Simulation summary

[derived from HSE06, and from the study of doping limits (r2SCAN+rVV10, against HSE06's band edges)] AlInZnTe₄ [I4̄, No. 82]: energy difference between the n-type and p-type doping limits = 0.96 eV
[r2SCAN] In₃Se₂S₂ [C2/m, No. 12]: theoretical density = 5.60 g/cm3, E_hull (compound itself excluded from the hull) = 54 meV/atom, cohesive energy = 3.27 eV per atom, total DOS at the Fermi energy = 0.17 per eV per atom
[r2SCAN] Li4MgHg [P-3m1]: cell volume per atom = 18.2 Å³/atom
[r2SCAN+rVV10] Tl3NbTe4 [I-43m]: bulk modulus K = 22 GPa
[r2SCAN] PdCu₈B₈C₃₁N₃₂ [P1, No. 1]: ΔE_f = 0.26 eV per atom
[the study of a defect (r2SCAN, along one configuration coordinate)] B3 magnesium sulfide, N_S: full width at half maximum of the defect emission at 300 K = 0.56 eV, total Huang-Rhys (HR) factor of the defect centre = 21.3
[r2SCAN] AgLaSi₂ [Cmcm, No. 63], neutral V_La: total magnetic moment change ΔM upon vacancy formation = 0.00 Bohr magnetons
[r2SCAN] TiNi₂Si(110) slab [Fm3̄m, No. 225] (remark: on (110), O next to Ti, H to Ni and Ti): r2SCAN dissociative adsorption energy of H₂O (adjacent fragments) = -2.31 eV
[r2SCAN] Cu₂TiZr₃ [Fd3̄m, No. 227]: modulus of rigidity = 34 GPa, Young modulus = 93 GPa
[r2SCAN] cubic Laves phase Ni₂La: energy of sulfur adsorption with the regularized-restored SCAN (r²SCAN) functional = -3.44 eV
[r2SCAN] Pd₃Ge(101) slab [I4/mcm, No. 140]: energy of hydrogen adsorption with the regularized-restored SCAN (r²SCAN) functional = -0.57 eV, ΔE_ads(CO) at the r²SCAN level = -1.746 eV, atomic hydrogen adsorption energy minus CO adsorption energy from the r²SCAN meta-GGA = 1.18 eV
[r2SCAN] PtDy₂Si₃ [Fmmm, No. 69] (remark: 4f moments left out): net magnetization = 0.00 μB/atom
[HSE06] AlGaN₂ [P3m1, No. 156]: calculated electronic band gap = 4.25 eV
[r2SCAN] Fe8Al [I4/mmm], (210) surface: surface energy per unit area = 2.40 J m-2
[r2SCAN+rVV10] PKU-5 (Al4B6O15), neutral Al vacancy: total magnetic moment change ΔM upon vacancy formation = 1 Bohr magnetons
[r2SCAN+rVV10] Bi₂SnMg(111) slab [I4̄2d, No. 122]: surface energy per unit area = 0.54 J m-2
[r2SCAN+rVV10] SnY₃C(100) slab [Pm3̄m, No. 221]: surface energy per unit area = 1.22 J m-2
[r2SCAN+rVV10] Mg2SnGeP4 [I-4]: ΔE_f = -0.39 eV per atom
[r2SCAN+rVV10] HgAg₂SiSe₄(102) slab [I4̄2m, No. 121]: surface energy per unit area = 0.42 J m-2
[r2SCAN] rock-salt GaN [Fm-3m]: bulk modulus K = 244 GPa; vs measured: bulk modulus 208 GPa (NaCl type, bulk material, high-pressure phase, high-pressure X-ray diffraction)
[r2SCAN] CuP2 [P21/c], (111) surface: surface energy per unit area = 0.77 J m-2
[r2SCAN] NdPt2AlSi [P4/nmm], (103) surface: surface energy per unit area = 1.40 J m-2
[r2SCAN+rVV10] AlInLi₂Te₄(001) slab [C2, No. 5]: surface energy per unit area = 0.46 J m-2
[r2SCAN] ZnIn2GeN4 [I-42m], interstitial S: relaxation volume of one S interstitial = 20.4 Å^3, ΔM_tot of the cell on adding one S atom = 0.00 Bohr magnetons